formula; space group; case; functional; remark; result
Cr₂Ti₅C₂N₅; R3m; -; MS-PBEl; -; "near-Fermi-level density of states (DOS, window half-width ≈ 0.4 eV) 0.320 states/eV per atom; spin polarization ratio near the Fermi energy 3.24 %; largest atomic spin magnetic moment 2.435 μ_B"
Ca2Pt2Ga; P-1; Li substituting for Ga, 1 in 6; hybrid DFT (HSE06); -; near-Fermi-level density of states (DOS, window half-width ≈ 0.4 eV) 0.305 states/eV per atom
SnPd₅Te₂; -; neutral Pd-on-Sn antisite (PdSn) in a sheet, 32-site supercell; SOGGA; -; near-Fermi-level density of states (DOS, window half-width ≈ 0.4 eV) 0.578 states/eV per atom
ordered TaW₀.₇₅Mo₀.₂₅; Pmmm; neutral W vacancy (VW) (site 2 of 2), 32-site supercell; hybrid DFT (HSE06); doubtful: the average over energy may be far from the value at the Fermi level itself, and can even change the other way; near-Fermi-level density of states (DOS, window half-width ≈ 0.4 eV) 0.717 states/eV per atom